First-principles data

When the (110) MoB-type tungsten monoboride surface (6.6 Å thin film) is calculated with DFT-PBE (remark: doubtful: it includes the strain energy of another functional's geometry), the surface energy is 2.34 J/m².
When the (110) surface of HfGeTe4 (Cmc21) (11.5 Å film) is calculated with PET-MAD-S 1.6 (machine-learned potential), the surface energy is 0.63 J/m².
We ran DFT-PBE on the (11$\bar{2}$0) wurtzite indium nitride surface (P6$_3$mc) (5.4 Å thin film) and found that its surface energy is 1.30 J/m².
We ran DFT-PBEsol on the (10-10) surface of Ti2AlC MAX phase (P63/mmc) (13.3 Å film) (remark: doubtful: it includes the strain energy of another functional's geometry) and found that its surface energy is 2.96 J/m².
We ran DFT-PBEsol on the (11-20) surface of GaAl3N4 (P3m1) (4.7 Å film) (remark: doubtful: it includes the strain energy of another functional's geometry) and found that its surface energy is 2.34 J/m².
We ran PET-OMat-S (machine-learned potential) on the (10$\bar{1}$0) ditantalum nitride surface (P$\bar{3}$m1) (5.4 Å thin film) and found that its surface energy is 2.67 J/m².
We ran PET-OMat-S (machine-learned potential) on the (001) C$_3$HfTa$_2$ surface (Immm) (14.4 Å thin film) and found that its surface energy is 3.33 J/m².
We ran DFT-PBEsol on the (11$\bar{2}$0) HgMgSeTe surface (R3m) (13.5 Å thin film) (remark: doubtful: it includes the strain energy of another functional's geometry) and found that its surface energy is 0.26 J/m².
When the (001) molybdenum surface (Im$\bar{3}$m) (7.9 Å thin film) is calculated with DFT-r2SCAN (remark: doubtful: it includes the strain energy of another functional's geometry), the surface energy is 3.58 J/m². Experimentally, Mo (Im-3m) has a mean surface energy of 1.96 J/m² (at melting point).
When the (111) surface of L12 TiZn3 (Pm-3m) (6.7 Å film) is calculated with optB86b-vdW (remark: doubtful: it includes the strain energy of another functional's geometry), the surface energy is 1.71 J/m².
When the (010) MnNbP surface (Pnma) (3.6 Å thin film) is calculated with DFT-r2SCAN (remark: doubtful: it includes the strain energy of another functional's geometry), the surface energy is 2.35 J/m².
We ran DFT-PBEsol on the (110) CaLi$_2$Si surface (P4/mmm) (7.5 Å thin film) (remark: doubtful: it includes the strain energy of another functional's geometry) and found that its surface energy is 0.44 J/m².
We ran PET-OMat-S (machine-learned potential) on the (100) epsilon-dititanium nitride surface (5.0 Å thin film) and found that its surface energy is 2.32 J/m².
We ran CHGNet 0.3.0 (machine-learned potential) on the (11-20) surface of AuGaSTe (R3m) (8.5 Å film) and found that its surface energy is -0.13 J/m².
We ran PBE+D3 on the (0001) α-gallium(III) oxide surface (6.7 Å thin film) (remark: doubtful: it includes the strain energy of another functional's geometry) and found that its surface energy is 1.28 J/m².
We ran DFT-PBE on the (110) niobium surface (Im$\bar{3}$m) (11.7 Å thin film) and found that its surface energy is 2.08 J/m². Measurements on Nb (Im-3m) find a mean surface energy of 2.1 J/m² (high temperature, near melting point).